[PBEsol] tantalum titanium nitride TaTi₄N₅ in P6̄m2 (remark: doubtful): density of states within about 0.2 eV of the Fermi energy = 0.671 states/eV per atom, largest atomic spin magnetic moment = 0.334 μ_B
[PBE] CoRh intermetallic in P4/mmm, P = 3 GPa: density of states within about 0.2 eV of the Fermi energy = 1.220 states/eV per atom, spin polarization P close to the Fermi level = -29.91 %, largest atomic spin magnetic moment = 1.839 μ_B
[LDA] MoSSe₃Ta in P3m1: density of states within about 0.2 eV of the Fermi energy = 0.450 states/eV per atom
[SCAN] rock-salt TiN in Fm-3m: density of states within about 0.2 eV of the Fermi energy = 0.404 states/eV per atom, mean carrier speed at the Fermi energy = 7.396 10⁵ m/s
[LDA] A15 V3Ge in Pm-3n, -3% biaxial strain in the (001) plane: density of states within about 0.2 eV of the Fermi energy = 1.053 states/eV per atom, E_strained − E_unstrained = 16.12 meV per atom, mean in-plane stress (negative in compression) = -9.713 GPa
[PBE] ZrHg₃ intermetallic in Pm3̄m: density of states within about 0.2 eV of the Fermi energy = 0.888 states/eV per atom, mean carrier speed at the Fermi energy = 3.721 10⁵ m/s, modulus of rigidity (Hill average) = 26.07 GPa, polycrystalline Young's modulus (Hill) = 70.86 GPa, second-order elastic constant C11 = 101.0 GPa, second-order elastic constant C12 = 75.01 GPa
[r2SCAN] AgGa intermetallic in Cmmm, in the unit cell of AgAl: density of states within about 0.2 eV of the Fermi energy = 0.244 states/eV per atom, mean carrier speed at the Fermi energy = 12.45 10⁵ m/s
[PBEsol] Li4Pd2AgAl in R-3m, on the lattice of Li4Au2AgAl: density of states within about 0.2 eV of the Fermi energy = 0.329 states/eV per atom
[PBE+D3(BJ)] tantalum tin selenide TaSnSe₄ in P3̄m1, +3% isotropic strain within the (0001) plane: density of states within about 0.2 eV of the Fermi energy = 0.395 states/eV per atom, E_strained − E_unstrained = 17.63 meV per atom, mean in-plane stress (negative in compression) = 3.880 GPa
[PBEsol+D3] Cu₆AlGa intermetallic in Pmm2: density of states within about 0.2 eV of the Fermi energy = 0.321 states/eV per atom
[PBE+D3(BJ)] I₂P₂SbTa in P6̄m2, P = 1 GPa: density of states within about 0.2 eV of the Fermi energy = 0.423 states/eV per atom
[AM05] lanthanum ruthenium aluminum oxide La₂RuAlO₆ in P4/mmm, P = 16 GPa: density of states within about 0.2 eV of the Fermi energy = 0.263 states/eV per atom
[optB88-vdW] tin rhenium sulfide SnReS₄ in P6̄m2, +3% uniaxial strain parallel to [11̄00]: density of states within about 0.2 eV of the Fermi energy = 0.329 states/eV per atom
[PBE] InBP2 in R3m, -1.2% biaxial strain in the (0001) plane: density of states within about 0.2 eV of the Fermi energy = 0.095 states/eV per atom, E_strained − E_unstrained = 2.584 meV per atom, mean in-plane stress (negative in compression) = -1.677 GPa
[WC] Fe₇Ni intermetallic in C2/m, +2% isotropic strain within the (001) plane: density of states within about 0.2 eV of the Fermi energy = 1.047 states/eV per atom, spin polarization P close to the Fermi level = 9.81 %, largest atomic spin magnetic moment = 2.195 μ_B
[PBEsol] ilmenite-type AgBiO₃, +3.6% uniaxial strain parallel to [0001]: density of states within about 0.2 eV of the Fermi energy = 0.730 states/eV per atom, E_strained − E_unstrained = 2.783 meV per atom, applied uniaxial stress (σ > 0 for tension) = 1.803 GPa
[PBEsol] VW₃ intermetallic in Cmmm, +0.8% isotropic strain within the (010) plane: density of states within about 0.2 eV of the Fermi energy = 0.485 states/eV per atom, mean carrier speed at the Fermi energy = 6.071 10⁵ m/s, E_strained − E_unstrained = 2.653 meV per atom, mean in-plane stress (negative in compression) = 3.476 GPa
[MS2] zirconium tantalum germanide ZrTaGe₂ in Pmm2, in the unit cell of TiTaGe₂: density of states within about 0.2 eV of the Fermi energy = 0.428 states/eV per atom, mean carrier speed at the Fermi energy = 6.108 10⁵ m/s
[PBEsol] CoPtPdAg intermetallic in Pmmm: density of states within about 0.2 eV of the Fermi energy = 1.403 states/eV per atom, mean carrier speed at the Fermi energy = 2.506 10⁵ m/s, spin polarization P close to the Fermi level = -73.04 %, largest atomic spin magnetic moment = 2.062 μ_B
[PBEsol] titanium sulfide TiS in P6̄m2, -1% uniaxial strain parallel to [0001] (remark: doubtful): density of states within about 0.2 eV of the Fermi energy = 0.198 states/eV per atom
[PBE] HfTiC2 in R-3m, -0.75% biaxial strain in the (0001) plane: density of states within about 0.2 eV of the Fermi energy = 0.148 states/eV per atom, E_strained − E_unstrained = 2.271 meV per atom, mean in-plane stress (negative in compression) = -4.035 GPa
[LDA] Li₂TiTa intermetallic in Pmm2, in the unit cell of Li₂ScTa: density of states within about 0.2 eV of the Fermi energy = 0.737 states/eV per atom, mean carrier speed at the Fermi energy = 3.435 10⁵ m/s
[PBEsol] BiGePd₂ in Cm: density of states within about 0.2 eV of the Fermi energy = 0.354 states/eV per atom
[WC] PtCuAl₂ intermetallic in P4mm: density of states within about 0.2 eV of the Fermi energy = 0.256 states/eV per atom, mean carrier speed at the Fermi energy = 8.432 10⁵ m/s
[LDA] L12 ScPt3 in Pm-3m: density of states within about 0.2 eV of the Fermi energy = 0.715 states/eV per atom, mean carrier speed at the Fermi energy = 3.788 10⁵ m/s
[r2SCAN] GeMo₂Si₅W in Cm, -2.4% uniaxial strain parallel to [010]: density of states within about 0.2 eV of the Fermi energy = 0.076 states/eV per atom, E_strained − E_unstrained = 11.47 meV per atom, applied uniaxial stress (σ > 0 for tension) = -11.36 GPa
[LDA] titanium palladium germanide TiPdGe in P4/nmm, in the unit cell of MoPdGe: density of states within about 0.2 eV of the Fermi energy = 0.819 states/eV per atom
[PBE] niobium nitride NbN in Fm3̄m, P = 3 GPa: density of states within about 0.2 eV of the Fermi energy = 0.517 states/eV per atom
[LDA (VWN)] TiNbRuCo intermetallic in P4mm: density of states within about 0.2 eV of the Fermi energy = 1.086 states/eV per atom, mean carrier speed at the Fermi energy = 2.511 10⁵ m/s, spin polarization P close to the Fermi level = -2.05 %, largest atomic spin magnetic moment = 0.878 μ_B
[revPBE] hafnium vanadium silicide HfVSi₄ in Amm2, shear strain of +6.75% between the [100] and [010] directions: density of states within about 0.2 eV of the Fermi energy = 0.555 states/eV per atom
[AM05] Cu in Cmcm: density of states within about 0.2 eV of the Fermi energy = 0.281 states/eV per atom, mean carrier speed at the Fermi energy = 9.917 10⁵ m/s
[PBE] 1T-PtSe₂ in P3̄m1: density of states within about 0.2 eV of the Fermi energy = 0.251 states/eV per atom